Simulation summary

crystal & symmetry & system & method & remark & result \\
\hline
OH-terminated m-ZrO$_2$($\bar{1}$11) (4.5 bridging OH nm⁻²) & - & C atom (in C11H19O2; bonded to 3 H and C; one of 6 alike) of reacted 2,2,6,6-tetramethyl-3,5-heptanedione (enol) (split into C11H19O2 (on Zr) and H (on O)), 0.56 nm⁻² coverage & HSE06 ΔSCF on r²SCAN+rVV10 geometries & not checked against measurements; other products may be lower & core-level C 1s binding-energy shift (relative to C bonded to 3 H and C in gaseous Hthd, a mean over 6 such atoms) -0.82 eV \\
Si$_2$N$_2$O & Cmc2$_1$, orthorhombic & sinoite structure, axes c < b < a, shear on (100) along [001], other stresses relaxed & RPBE & - & τ$_{true}$(γ = 1.4%) 0.85 GPa; τ$_{true}$(γ = 3.5%) 2.12 GPa; τ$_{true}$(γ = 7%) 4.23 GPa; τ$_{true}$(γ = 10.5%) 6.36 GPa; τ$_{true}$(γ = 14%) 8.49 GPa; τ$_{true}$(γ = 17.5%) 10.6 GPa \\
fluorite CaF$_2$ & - & vacancy-Y pair (VCa–YCa), charge -1, atom: F with 3 Ca at 2.25 Å, 2.6 Å from the defect & r2SCAN & - & QTAIM atomic charge of F in the ground state -0.83 e; change in F Bader charge relative to the perfect crystal 0.02 e \\
acetylacetone (enol) adsorbed on bare amorphous HfO2 & - & coverage 0.84 × 10¹⁴ cm⁻², molecular state & ωB97M-V//r²SCAN+rVV10 & not checked against measurements; one small patch, and a learned potential made the glass; at best metastable, as a reacted form is lower in r2SCAN+rVV10 & E$_{ads}$ (negative for stable adsorption) -2.64 eV \\
short-circuited Ni(001)/PbZr$_{0.5}$Ti$_{0.5}$O$_3$(001)/Ni(001) capacitor with a tetragonal P4mm film & - & 16 cation planes thick, ending in (Zr,Ti)O2 below and PbO above, ordered alloy, fcc Ni strained to fit the film, single domain, polarized toward the top interface & r²SCAN+rVV10 & not checked against measurements & normalized out-of-plane polarization P/P$_{bulk}$ in the middle of the film 97 % \\
(2×2) phase of fcc-site O on Ir(111) at 1/4 ML coverage & - & C atom (bonded to 3 H and N; C-N 1.45 Å; one of 4 alike) of intact adsorbed ZrCp(NMe2)3, 0.98 nm⁻² coverage & r²SCAN ΔSCF on r²SCAN+rVV10 geometries & not checked against measurements & initial-state part of the C 1s shift (relative to C bonded to 3 H and N in gaseous ZrCp(NMe2)3, after adding the adsorbate-free surface's work function) 1.46 eV \\
Si-Si oxidation step for Si in NH$_3$/H$_2$O$_2$/H2O solution (cluster model: SiH(SiH$_3$)F-SiH$_3$) & - & 3 additional explicit water molecules, 1 M preassociated etchant, stepwise oxidation & PBE0-D3(BJ)/SMD//B3LYP-D4 & this method missed its lab check; the change with temperature is unreliable & common logarithm of the transition-state theory (TST) rate per bond per second with 1 molar pre-associated etchant at 80 °C 6.1 \\
β-YF$_3$ & - & P interstitial (P$_{i}$) & r2SCAN & - & Q$_{Bader}$(P), q = -4 -1.79 e \\
a single Cr adatom on Cu(100) & - & - & transition-state theory on RPBE with r²SCAN+rVV10's prefactor & the same calculation in r2SCAN+rVV10 missed its lab check on barriers & single-path hopping rate in the most favourable direction at 25 °C 1.8e+06 s⁻¹; single-path hopping rate in the most favourable direction at 100 °C 3.2e+07 s⁻¹; single-path hopping rate in the most favourable direction at 250 °C 8.7e+08 s⁻¹; single-path hopping rate in the most favourable direction at 400 °C 5.4e+09 s⁻¹ \\
interstitial Ir in a-SiOₓ with stoichiometry parameter x = 1.5 & - & q = +1, mean over supercells & r2SCAN & the glass is a bond-switching model & total magnetic moment in the initial state of migration 0.0 Bohr magnetons; nearest-neighbour distance of Ir in the initial state of migration 2.21 angstrom; glass strain energy at the initial minimum of the migration path 7.54 eV \\
Ni$_2$Al$_3$ & P$\bar{3}$m1, trigonal & Fe atom occupying an Al lattice site (FeAl), most stable of the symmetry-inequivalent sites & r2SCAN & - & Fe Bader charge 0.41 e; μ(Fe) 3.16 Bohr magnetons; relaxation volume -0.3 Å³; shortest Fe-Ni interatomic distance 2.41 angstrom; shortest Fe-Al interatomic distance 2.86 angstrom \\
pristine (010) surface of β-Ga$_2$O$_3$ & - & ordered monolayer of the sulfonic acid C10H5F17O3S (R-SO3H → RSO3* + H*, R = 1H,1H,2H,2H-perfluorodecyl, H* on a surface anion), 2.91 × 10¹⁴ molecules/cm², 2 per cell & r²SCAN+rVV10 on rev-vdW-DF2 geometries & not checked against measurements; the uncoated surface has a lower, rebuilt form & ΔE$_{rxn}$ per molecule (vs uncoated surface + gas, negative if favourable) -4.02 eV \\
amorphous oxide of Ga and Zn in the atomic ratio 1:5 & - & Zn atom (bonded to 4 O and 1 H; to 4 O without the defect; 1.77 Å from the defect) at an O vacancy holding one H (charge -1; as H on metal; the missing O was bonded to 1 Ga and 3 Zn; nearest metals Ga at 1.7 Å, Zn at 1.8 Å, Zn at 2.3 Å, Zn at 2.6 Å and Zn at 3.1 Å) & LAK on r²SCAN geometries & such values missed their lab check; a learned potential made the glass; it may ionize in a larger cell; metals trap two of the electrons, and in HSE06 such forms are almost never as stable as charge +1; the sign means little, as η is near 1 & ⁶⁷Zn quadrupolar coupling constant C_Q -23.9 MHz \\
amorphous oxide of Ga and Zn in the atomic ratio 2:1 & - & Zn atom (bonded to 4 O; 3.49 Å from the defect) at an O vacancy with one H 4.1 Å away (charge -1; as H on metal; the missing O was bonded to 2 Ga and 1 Zn; the metals nearest to the vacant site are Zn at 1.3 Å, Ga at 1.4 Å, Ga at 2.5 Å, Ga at 3.3 Å and Ga at 3.7 Å) & r2SCAN & not checked against measurements; a learned potential made the glass; metals trap two of the electrons; includes a lasting rearrangement of the glass; without the cell's charged background, about 0.2 eV higher per unit of positive charge; with the core hole its sign may differ & ΔE$_B$(Zn 1s, initial state) with respect to the pristine-film Zn average -0.06 eV; change in the atom's initial-state Zn 1s binding energy on introducing the defect 0.11 eV \\
HfSiO$_4$ & I4$_1$/amd, tetragonal & vacancy-Ti pair (VO–TiHf), charge +1, spin 1/2, about Cs symmetry, nucleus: O with 1 Si at 1.62 Å, 1 Ti at 2.07 Å and 1 Hf at 2.29 Å, 2.07 Å from the atom with the most spin, mean of 2 alike & HSE06 & - & Fermi contact hyperfine coupling a$_{iso}$ of ¹⁷O 5.18 MHz; ¹⁷O anisotropic HFCC A$_{aniso}$ (A∥ = A$_{iso}$ + 2A_aniso) -0.61 MHz; N↑ − N↓ in the atom's Voronoi cell 0.003 electrons; s-projected spin magnetization within the atom's PAW sphere -0.001 electrons; l = 1 component of the spin population in the atom's PAW sphere -0.004 electrons \\
4H-SiC & - & Ti-Mg pair (TiSi–MgSi), 4H polytype, charge 0, C1 symmetry, local vibrational mode: the 3rd highest of 4, mostly of atoms other than the defect's Mg, in a phonon gap & r2SCAN & its lab check passed, but had no case like this; the ground state's spin is unsure & ²⁴Mg → ²⁶Mg isotope shift of the harmonic frequency (defect Mg atom substituted) -1.0 1/cm; Δν$_{harm}$ (¹²C→¹³C, one C at 2.12 Å from defect Mg) -14.8 1/cm \\
(101) face of α-cristobalite (SiO$_2$) bearing 4.9 single silanols (≡Si–OH) per square nanometre & - & reaction O-Zr(C5H5)(NMe2)2* + NH3 → O-Zr(NH2)(NMe2)2* + CpH (co-reactant's ligand exchange; following O-H* + ZrCp(NMe2)3 → O-Zr(C5H5)(NMe2)2* + HNMe2; the grafted Zr is bonded to one O of the surface), slab area 1.63 nm² per cell & transition-state theory on HSE06-D3(BJ)//r²SCAN+rVV10 & r2SCAN+rVV10 missed its lab check on barriers; a barrierless path may exist; a higher saddle may lie on the way; the products lie above the transition state & common logarithm of the rate coefficient in s⁻¹ for reaction from the adsorbed state at T = 300 °C 0.0; common logarithm of the rate coefficient in s⁻¹ for reaction from the adsorbed state at T = 400 °C 1.9 \\
Si–N bond-breaking reaction between HF and Si(NH$_2$)$_2$(OH)-NHSiH$_3$ (silicon nitride in the cluster approximation) under aqueous conditions & - & extra explicit waters: 2, etchant: 1 M, mechanism: associative & r²SCAN-D4/SMD//B3LYP-D4 & this method missed its lab check; the change with temperature is unreliable; probably overstates the barrier, as another protonated group would leave first; a deeper minimum may come first, from which it would be higher; ωB97M-V's Si-N barriers are far below those from measured etch rates & per-bond log10 TST rate (rate in s⁻¹) for 1 M etchant at T = 80 °C 6.3 \\
hexagonal La$_2$O$_3$ & P$\bar{3}$m1, trigonal & Zr-Hf pair (ZrLa–HfLa), charge +1, spin 1/2, about Cs symmetry, nucleus: O with 1 Zr at 2.07 Å and 3 La at 2.40 to 2.44 Å, 2.07 Å from the atom with the most spin, mean of 2 alike & HSE06 & this charge is never the stable one; the sign means little, as η is near 1 & quadrupolar coupling constant χ of oxygen-17 -0.62 MHz; EFG asymmetry parameter η 0.93 \\
h-BN & P6$_3$/mmc, hexagonal & C-C pair (CB–CB), at the measured lattice, charge +1, spin 1/2, about C2v symmetry, nucleus: N with 2 C at 1.39 Å and 1 B at 1.52 Å, 1.39 Å from the atom with the most spin & r²SCAN on HSE06 geometries & - & ¹⁴N nuclear quadrupole coupling constant 2.46 MHz; N↑ − N↓ in the atom's Voronoi cell -0.041 electrons \\
one cesium atom on an unsupported 1T-HfS$_2$ monolayer with two sulfur vacancies, one on each side, at the closest possible distance & - & - & rev-vdW-DF2 on r²SCAN+rVV10 geometries & the same calculation in r2SCAN+rVV10 missed its lab check & E$_b$ at the lowest-energy site, relative to the free atom (positive = bound) 2.66 eV; E$_{TS}$ − E$_{free}$ atom for penetration through the sheet 0.80 eV; ΔE at the most stable site, relative to an adatom on the defect-free sheet 0.19 eV; energy change from an adatom on the pristine sheet to the transition state for crossing the sheet 3.64 eV \\
the aqueous cleavage of the Si-C bond of Si(OH)3-CF3 (a cluster model of a low-k film, as made or after a plasma) by F⁻ & - & 3 further explicit waters, etchant at 1 mol/L, associative path & PBE0-D3(BJ)/SMD//B3LYP-D4 & this method missed its lab check; the change with temperature is unreliable & per-bond log10 TST rate (rate in s⁻¹) for 1 M etchant at T = 80 °C 2.4 \\
GaSb & F$\bar{4}$3m, cubic & recoil event initiated on the antimony sublattice, PKA bonded to 4 Ga, 144-atom supercell, T = 0 K, recoil about 3° off [100] and 52° from the direction to a bonded neighbor, impact parameter 2.0 Å with the Ga atom 4.7 Å ahead, single trajectory at a PKA energy of 13.1 eV & r²SCAN molecular dynamics & - & potential energy relative to the perfect crystal at 864.98 fs 7.26 eV; potential energy relative to the perfect crystal at 1292.48 fs 6.42 eV; potential energy relative to the perfect crystal at 1937.48 fs 4.99 eV \\
amorphous oxide of Ga and Zn in the atomic ratio 1:1 & - & Zn atom (bonded to 4 O; 3.82 Å from the defect) at an O vacancy holding one H (charge -1; as H on metal; the missing O was bonded to 2 Ga and 1 Zn; nearest metals Zn at 1.7 Å, Ga at 1.7 Å, Ga at 2.1 Å, Zn at 3.4 Å and Ga at 3.5 Å) & LAK on r²SCAN geometries & such values missed their lab check; a learned potential made the glass; metals trap two of the electrons & ⁶⁷Zn quadrupolar coupling constant C_Q 27.2 MHz \\